* Ti on the Al site at the (101)[010] symmetric tilt grain boundary in θ-CuAl2, solute concentration at the boundary of 1 atom/0.92 nm²: PBEsol (remark: not checked against measurements; a lower structure of the clean boundary exists) segregation energy from a substitutional site in bulk CuAl2 (negative if bound) (most stable site) -0.09 eV